revPBE gives a HfNi<sub>4</sub>As<sub>2</sub>(001) slab (P4<sub>2</sub>/mnm) (film 5.6 angstroms in thickness) a DOS near E<sub>F</sub> (about ±0.2 eV) of 0.938 states/eV per atom.

r²SCAN predicts that a ThRh<sub>2</sub>(10-10) slab (P6<sub>3</sub>/mmc) (film 4.0 angstroms in thickness) has an average nearest-neighbour interatomic distance of 2.613 Å, a film thickness measured between the outermost atomic centers of 2.445 Å and a minimum nearest-neighbour distance of 2.438 Å.